otherwise H-covered 4H-SiC(0001), reaction H(g) + Cl* → HCl(g) (abstraction by a radical) at a surface Si atom, a neighbouring Si bears H, 0.98 nm² cell by ωB97M-V//r2SCAN+rVV10 with a CCSD(T) cluster correction (remark: r2SCAN+rVV10 missed its lab check on barriers) -> activation barrier from the adsorbed state 0.84 eV, saddle-point energy relative to the separated reactants 0.83 eV, reverse barrier from the adsorbed products 0.60 eV
(111)-oriented germanium in which every top surface atom carries one H atom, etch step (*Ge)3GeH + MeOH(g) → (*Ge)3Ge(OCH3) + H2(g) (MeOH replacing H), periodic slab with a lateral area of 1.25 nm² by HSE06-D3(BJ)//r2SCAN+rVV10 with a CCSD(T) cluster correction (remark: r2SCAN+rVV10 missed its lab check on barriers) -> energy barrier from the adsorbed reactants to the transition state 1.96 eV, relative TS energy (separated reactants = 0) 1.76 eV, reverse barrier from the adsorbed products 1.94 eV, overall Ea (max. rise from any state to a later one, incl. desorption) 1.96 eV
hydroxylated wurtzite ZnO(0001) with 5.6 bridging OH/nm², reaction O-ZnMe* + H2O → O-Zn(OH)* + CH4 (co-reactant's ligand exchange; following O-H* + ZnMe2 → O-ZnMe* + CH4; the grafted Zn is bonded to one O and one OH of the surface), 1.08 nm² slab cell by RPBE//r2SCAN+rVV10 (remark: r2SCAN+rVV10 missed its lab check on barriers; a lower path may exist; the barrier may be largely the molecule's release from another site; the polar slab has an unscreened field) -> activation barrier from the adsorbed state 1.43 eV, saddle-point energy relative to the separated reactants 0.84 eV, reverse barrier from the adsorbed products 1.20 eV
α-cristobalite SiO2(101) surface with 4.9 single silanol groups/nm², reaction In-O-H* + ZrCl4 → In-O-ZrCl3* + HCl (next cycle's ligand exchange; following O-H* + InMe3 → O-InMe2* + CH4 and then O-InMe2* + H2O → O-InMe(OH)* + CH4 and then O-InMe(OH)* + H2O → O-In(OH)2* + CH4; the grafted In is bonded to one O and one OH of the surface), periodic cell with a 1.63 nm² cross section by RPBE//r2SCAN+rVV10 (remark: r2SCAN+rVV10 missed its lab check on barriers; a lower path may exist; the starting surface has a lower form) -> Ea (from the adsorbed state) 1.07 eV, relative energy of the TS (separated reactants = 0) 0.39 eV, reverse barrier from the adsorbed products 0.03 eV, overall Ea (max. rise from any state to a later state, incl. desorption) 1.07 eV
clean Si(111)-(2×2) adatom reconstruction, reaction SiF4(g) → SiF3* + F* (dissociative adsorption; SiF3 goes to the Si rest atom and F to the Si adatom) at an adatom and the nearest rest atom (bare Si and bare Si), periodic cell with a 1.54 nm² cross section by RPBE//r2SCAN+rVV10 (remark: r2SCAN+rVV10 missed its lab check on barriers) -> Ea (from the adsorbed state) 0.54 eV, relative energy of the TS (separated reactants = 0) 0.63 eV, reverse barrier 1.83 eV, effective activation barrier E_eff (maximum height of any state above any preceding state) 0.63 eV
clean (10-10)-oriented InN surface, reaction NH2N(CH3)2(g) → NH2* + N(CH3)2* (dissociative adsorption; NH2 goes to the In atom and N(CH3)2 to the N atom) at two bonded surface atoms (bare In and bare N), 1.61 nm² slab cell by RPBE//r2SCAN+rVV10 (remark: r2SCAN+rVV10 missed its lab check on barriers; a carrier lies partly on the slab's underside; a higher saddle may lie on the way) -> activation barrier from the adsorbed state 2.40 eV, saddle-point energy relative to the separated reactants 1.51 eV, reverse barrier 2.55 eV
hydroxylated hexagonal La2O3(0001), with 10.0 OH per nm², reaction OH* + tBuOH → OtBu* + H2O (surface group's replacement), 1.20 nm² cell by RPBE//r2SCAN+rVV10 (remark: not checked against measurements; no saddle was found; the barrier may be largely the molecule's release from another site; the product isn't quite the equation's) -> activation barrier from the adsorbed state 0.89 eV
LiF(100), ligand transfer F* + HfCl4 → Cl* + HfFCl3, which hands Cl to a top Li atom (originally bonded to 5 F), lateral cell area of 1.18 nm² by ωB97M-V//r2SCAN+rVV10 (remark: r2SCAN+rVV10 missed its lab check on barriers; no saddle was found) -> intrinsic activation energy (relative to the adsorbed reactant) 1.07 eV
hydroxylated α-Al2O3(0001), with 15.3 bridging OH per nm², reaction O-H* + (O)2Ta(NMe2)3* → (O)3Ta(NMe2)2* + HNMe2 (later ligand exchange; following O-H* + Ta(NMe2)5 → O-Ta(NMe2)4* + HNMe2 and then O-H* + O-Ta(NMe2)4* → (O)2Ta(NMe2)3* + HNMe2; the grafted Ta is bonded to two O and one OH of the surface), periodic cell with a 1.37 nm² cross section by HSE06-D3(BJ)//r2SCAN+rVV10 (remark: r2SCAN+rVV10 missed its lab check on barriers) -> activation energy 0.43 eV, reverse barrier from the adsorbed products 0.01 eV
otherwise H-covered Ge(001)-2×1, reaction Si3H8(g) → SiH(SiH3)2* + H* (dissociative adsorption; SiH(SiH3)2 goes to the Ge atom and H to the Sn atom) at the two atoms of one dimer (bare Ge and bare Sn), 2.56 nm² cell by r2SCAN+rVV10 (remark: this method missed its lab check on barriers; a lower path may exist) -> activation barrier from the adsorbed state 0.77 eV, saddle-point energy relative to the separated reactants 0.16 eV, reverse barrier 1.83 eV, ΔE‡_overall, largest rise from any state to a subsequent one 0.77 eV
amorphous Si3N4 with 4.3 NH2 and 4.3 NH per nm², etch step (*N)3Si(OH) + H2O(g) → (*N)2Si(OH)2 + *NH (H2O breaking the Si-N back bond), at the Si that starts bonded to O at 1.65, N at 1.73, N at 1.78 and N at 1.79 Å, whose 1.79 Å bond breaks, 1.16 nm² cell by HSE06-D3(BJ)//r2SCAN+rVV10 (remark: r2SCAN+rVV10 missed its lab check on barriers; its edge-sharing tetrahedra may be unusually reactive; one patch of a glass that a learned potential made; one site of one small amorphous model; the surface is metastable, as it has a lower form) -> energy barrier from the adsorbed reactants to the transition state 1.11 eV, relative TS energy (separated reactants = 0) 0.30 eV, reverse barrier 1.91 eV
fluorinated bixbyite In2O3(111) with 3.4 F/nm², ligand transfer F* + Hacac → acac* + HF, which hands acac to a top In atom (originally bonded to 3 O and 3 F), lateral cell area of 1.78 nm² by HSE06-D3(BJ)//r2SCAN+rVV10 (remark: r2SCAN+rVV10 missed its lab check on barriers; a barrierless path may exist; no saddle was found; the barrier may be largely the molecule's release from another site; the ligand ends on another atom; the reagent may bind far more strongly at the surface's O) -> intrinsic activation energy (relative to the adsorbed reactant) 0.53 eV